First-principles data

Sc2CoRh (space group Fm-3m) was studied in r²SCAN, where its average volume per atom equals 16.1 Å³/atom. Within r²SCAN, MoCrGa (space group I4mm) is found to have an average volume per atom of 14.2 Å³/atom. Within r²SCAN+rVV10, K2TlRuBr6 (space group P-1) is found to have an average volume per atom of 32.3 Å³/atom. Within r²SCAN, W2N (space group P6_3/mmc) is found to have an average volume per atom of 12.1 Å³/atom.